DFT results

Formula, Space group, Case, Functional, Remark, Result
Hg3 Ir2 Sc3, P-62m, -, LDA, -, theoretical band gap 0.00 eV
TiVAs, P-62m, on the lattice of TiCrAs, r2SCAN, -, theoretical band gap 0.00 eV
Ag1 Sc1 Si2, P4/nmm, -, HSE06, -, ΔHf -0.23 eV atom⁻¹
Cl8 Cs2 Hg2 Pd1, C2/m, -, SevenNet-l3i5 (machine-learned potential), -, ΔHf -1.10 eV atom⁻¹
Mg5 Zn3, Cmmm, -, HSE06, doubtful: it includes the strain energy of another functional's geometry, ΔHf -0.02 eV atom⁻¹
C6H12O6Re2S2, P-1, at 8 GPa, vdW-DF-cx, doubtful: the cell isn't fully relaxed, theoretical band gap 1.12 eV
Nb1 O4 Yb1, I4_1/amd, -, PBEsol, without LO-TO splitting, ω_max(Γ) 913 cm^-1
Cu1 Mg5 Rh1, P4/mmm, -, PET-OMAD-S (machine-learned potential), -, elastic tensor component C44 35.60 GPa; νH 0.300; polycrystalline P-wave velocity 5.046 km/s; vt (polycrystal) 2.697 km/s; Debye temperature derived from elastic moduli 337.8 K